Computed values

Crystal  Space group  Case  Functional  Result
Pb5Se4Te  R-3m  -2% biaxial strain in the (0001) plane  GFN1-xTB (tight binding)  energy relative to the unstrained structure 5.734 meV atom⁻¹; average in-plane stress (tensile positive) -1.696 GPa
LaZn2GaAl  Imm2  -  DFT (PBEsol)  lowest optical phonon frequency at Γ (imaginary shown as negative) 84.14 cm^-1; total EPC strength λ 0.319; electronic mean free path at T = 300 K 10.90 nm
Mg2Cd2Se3S  P1  -  r2SCAN meta-GGA  frequency of the highest optical mode at Γ in the computed cell 344.7 cm^-1; ΔH_mix relative to MgCdS2 (P1) and MgCdSe2 (P1) 2.112 meV atom⁻¹
Ta4Mo  R-3m  +0.75% uniaxial strain along [11-20]  TPSS  electronic density of states near the Fermi level (within about 0.2 eV) 1.057 states/eV per atom